{"formula": "gaseous Os(OH)4⁺", "case": "cation of: tetrahydroxoosmium", "xc": "ωB97M-V//ωB97X-D3(BJ)", "spin multiplicity of the ground state": 2}
{"formula": "an isolated pair of neutral Y and Ir atoms", "case": "lowest electronic state found, relative to the separate atoms", "xc": "scalar-relativistic LDA", "remark": "not checked against measurements; lacks spin-orbit coupling, which matters here", "interaction energy at a separation of 1.8 Å [eV]": -4.941, "interaction energy at a separation of 2 Å [eV]": -7.443}